Computed values

| Compound | Case | Method | Remark | Result |
|---|---|---|---|---|
| rupture of the Si–F bond on acid (H$_{3}$O⁺) hydrolysis of Si(OH)$_{3}$-F in water | explicit solvation by 2 further H2O, 1 mol dm⁻³ etchant, by an associative mechanism | ωB97M-V/SMD//B3LYP-D4 | this method missed its lab check; probably too high, as the hydronium must stay beside the bond | Gibbs free energy of the reactant complex relative to the separated reactants at 25 °C 23.6 kJ/mol; ΔG‡(TS1) vs. separated reactants (Si–O formation, 25 °C) 55.2 kJ/mol; G(adduct intermediate) − G(separated reactants) at 25 °C 54.2 kJ/mol; ΔG$_{TS2}$ (Si-F breaking + 2 H transfers, T = 25 °C, relative to the free reactants) 87.7 kJ/mol; ΔG$_{PC}$ relative to isolated reactants (T = 25 °C) 64.1 kJ/mol |
| the aqueous cleavage of the Hf-O bond of Hf(OH)F2-OHf(OH)3 (a cluster model of HfO2) by acid hydrolysis with H3O⁺ | 3 further explicit waters, etchant at 1 mol/L, hydrolysis | ωB97M-V/SMD//B3LYP-D4 | this method missed its lab check; includes the metal's uptake of water; the metal may hold too few waters; forms with a further bridge, which can be much lower, were left out | Gibbs free energy of the reactant complex relative to the separated reactants at 25 °C -150.5 kJ/mol; ΔG‡ (Hf–O cleavage, 25 °C, vs. separated reactants) -80.8 kJ/mol; ΔG$_{PC}$ relative to isolated reactants (T = 25 °C) -106.6 kJ/mol |